We ran DFT (r2SCAN) on rhombohedral Cu2NiMn3O8 in R-3m and found that its calculated band-gap energy is 0.32 eV. We ran hybrid DFT (HSE06) on a random substitutional alloy of W0.75Pt0.25Se2 in P63/mmc (remark: The cell didn't keep the structure that is given, since its atoms lie 0.35 Å (rms) from their sites, so its values are those of a distorted form) and found that its calculated band-gap energy is 0.52 eV.